Calculated properties

crystal & symmetry & case & method & remark & result \\
\hline
In2AlSbAs2 & Imm2 & - & DFT-PBEsol & without LO-TO splitting & ω_max(Γ) 327 cm⁻¹ \\
C6H10INO2 & P-1 & - & vdW-DF2 & - & calculated minimum direct energy gap 3.695 eV \\
TiTaO4 & P21/c & - & DFT-HSE06 & - & calculated bandgap energy 1.84 eV \\
TaRhPdZn & I-4m2 & - & PET-OMat-S (machine-learned potential) & - & E_form -0.47 eV atom⁻¹ \\
ordered Sc0.2In0.6Al0.2N & Imm2 & - & DFT-HSE06 & - & mean atomic volume 14.1 A^3/atom \\
Ti3CrCN & Amm2 & - & vdW-DF2 & - & DOS within ~0.2 eV of EF 0.544 states/eV per atom; spin polarization near the Fermi level -11.47 %; maximum site-projected spin moment 0.395 μB \\
TiAg & P4/mmm & - & SG4 & - & DOS within ~0.2 eV of EF 1.224 states/eV per atom; ⟨vF⟩ 3.902 10⁵ m/s; Hill-averaged shear modulus GH 39.95 GPa; modulus of elasticity (Hill average) 108.4 GPa; elastic modulus C11 154.3 GPa; elastic modulus C12 112.1 GPa \\
Ca2Ag7AuP4 & Pm & (001) plane strained biaxially by -1.2% & mBEEF & - & DOS within ~0.4 eV of EF 0.155 states/eV per atom \\